Simulation summary

Crystal, Symmetry, Method, Result
Pd14PtAl, Amm2, r2SCAN with spin–orbit coupling, magnetic anisotropy constant 0.17 MJ/m³; magnetic anisotropy energy 0.017 meV per magnetic atom; magnetic anisotropy field 2.0 T; magnetic hardness parameter 2.19; bound on the energy product 9 kJ/m³
Pd9MnTa2, "P4/mmm, No. 123", r2SCAN with spin–orbit coupling, magnetic anisotropy constant 0.073 MJ/m³; magnetic anisotropy energy 0.082 meV per magnetic atom
VHBr4, C2/c, r2SCAN with spin–orbit coupling, magnetic anisotropy constant 0.021 MJ/m³; magnetic anisotropy energy 0.023 meV per magnetic atom
Ru6NiV5, "Immm, No. 71", r2SCAN with spin–orbit coupling, magnetic anisotropy constant 0.17 MJ/m³; magnetic anisotropy energy 0.028 meV per magnetic atom
Ga2Co3Ge, "Cmmm, No. 65", r2SCAN with spin–orbit coupling, magnetic anisotropy constant 0.0070 MJ/m³; magnetic anisotropy energy 0.0010 meV per magnetic atom
Pd3Ni7, "C2/m, No. 12", r2SCAN with spin–orbit coupling, magnetic anisotropy constant 0.15 MJ/m³; magnetic anisotropy energy 0.016 meV per magnetic atom; magnetic anisotropy field 0.56 T; magnetic hardness parameter 0.65
O3-NaVS2, R-3m, r2SCAN with spin–orbit coupling, magnetic anisotropy constant 0.0079 MJ/m³; magnetic anisotropy energy 0.0036 meV per magnetic atom
Pt2RhMn, "P4/mmm, No. 123", r2SCAN with spin–orbit coupling, magnetic anisotropy constant -4.30 MJ/m³; magnetic anisotropy energy -1.6 meV per magnetic atom
YCoPdGe2, I-4m2, r2SCAN with spin–orbit coupling, magnetic anisotropy constant 0.11 MJ/m³; magnetic anisotropy energy 0.060 meV per magnetic atom
Co3Fe, "Imma, No. 74", r2SCAN with spin–orbit coupling, magnetic anisotropy constant 0.14 MJ/m³; magnetic anisotropy energy 0.0098 meV per magnetic atom; magnetic anisotropy field 0.16 T; magnetic hardness parameter 0.19; bound on the energy product 262 kJ/m³
CaEuO2H2Br2, "P3m1, No. 156", r2SCAN with spin–orbit coupling, magnetic anisotropy constant 1.10 MJ/m³; magnetic anisotropy energy 1.0 meV per magnetic atom; magnetic anisotropy field 5.0 T; magnetic hardness parameter 2.12; bound on the energy product 61 kJ/m³
Co4Nb3B7, "Cmcm, No. 63", r2SCAN with spin–orbit coupling, magnetic anisotropy constant 0.038 MJ/m³; magnetic anisotropy energy 0.010 meV per magnetic atom
CrCeCsO4, "Imma, No. 74", r2SCAN with spin–orbit coupling, magnetic anisotropy constant 0.017 MJ/m³; magnetic anisotropy energy 0.012 meV per magnetic atom
TiFeNiRh, Pmmm, r2SCAN with spin–orbit coupling, magnetic anisotropy constant 0.20 MJ/m³; magnetic anisotropy energy 0.063 meV per magnetic atom; magnetic anisotropy field 0.80 T; magnetic hardness parameter 0.81; bound on the energy product 76 kJ/m³
Mg2Co3MnS8, R-3m, r2SCAN with spin–orbit coupling, magnetic anisotropy constant -0.0046 MJ/m³; magnetic anisotropy energy -0.0069 meV per magnetic atom
YNiRh4Ga2, P4/mmm, r2SCAN with spin–orbit coupling, magnetic anisotropy constant 0.080 MJ/m³; magnetic anisotropy energy 0.059 meV per magnetic atom